Calculated properties

We ran HSE12 on damiaoite (PtIn2) and found that its density of states N(E) averaged over approximately EF ± 0.2 eV is 0.313 states/eV per atom and its average band velocity magnitude at EF is 14.02 10⁵ m/s.